{"compound": "(201)-oriented Ni2GaO2(BO3) ludwigite surface", "method": "r2SCAN+U", "remark": "may be polar", "surface energy σ [J/m^2]": 1.34}
{"compound": "(011)-oriented orthorhombic Ga1 N1 Zr3 surface", "space_group": "No. 63", "method": "r2SCAN", "surface energy σ [J/m^2]": 1.93}
{"compound": "LaCuOSe", "space_group": "P4/nmm", "system": "(001) surface", "method": "r2SCAN", "surface energy σ [J/m^2]": 0.73}
{"compound": "Cd2Ge2As3N", "space_group": "C2", "system": "(110) surface", "method": "r2SCAN", "surface energy σ [J/m^2]": 0.69}
{"compound": "La3Sb5O12", "space_group": "I-43m", "system": "(100) surface", "method": "r2SCAN", "surface energy σ [J/m^2]": 0.62}
{"compound": "FeSi2", "space_group": "Cmce", "system": "(101) surface, no spin", "method": "r2SCAN", "surface energy σ [J/m^2]": 1.95}
{"compound": "Hf2ZnN", "space_group": "Cmcm", "system": "(041) surface", "method": "r2SCAN", "surface energy σ [J/m^2]": 2.06}
{"compound": "(100)-oriented δ′-Ti2N surface", "space_group": "No. 141", "method": "r2SCAN", "surface energy σ [J/m^2]": 2.04}
{"compound": "θ-CuAl2", "space_group": "I4/mcm", "system": "(110) surface", "method": "r2SCAN", "surface energy σ [J/m^2]": 1.17}
{"compound": "(10-12)-oriented C14 VBe2 surface", "method": "r2SCAN", "surface energy σ [J/m^2]": 2.96}
{"compound": "(11-20)-oriented rhombohedral S1 Se3 Zn4 surface", "space_group": "No. 160", "method": "r2SCAN", "surface energy σ [J/m^2]": 0.43}
{"compound": "(001)-oriented tetragonal Nb2 V1 surface", "space_group": "No. 139", "method": "r2SCAN", "surface energy σ [J/m^2]": 2.36}
{"compound": "(221)-oriented L12 Cu3Al surface", "method": "r2SCAN", "surface energy σ [J/m^2]": 1.67}
{"compound": "(0001)-oriented rhombohedral Ba3 La4 O9 surface", "space_group": "No. 146", "method": "r2SCAN", "remark": "may be polar", "surface energy σ [J/m^2]": 0.80}
{"compound": "(201)-oriented tetragonal Ba1 Ga6 Ir1 surface", "space_group": "No. 123", "method": "r2SCAN", "surface energy σ [J/m^2]": 0.93}
{"compound": "(331)-oriented cubic pyrochlore Bi2Ti2O7 surface", "method": "r2SCAN", "surface energy σ [J/m^2]": 0.70}